First-principles data

Compound	Symmetry	Case	Method	Minimum direct gap minus fundamental gap (G0W0 on HSE06) [eV]
stannite Cu2ZnSiTe4	I-42m	start: HSE06	G₀W₀@HSE06	0.08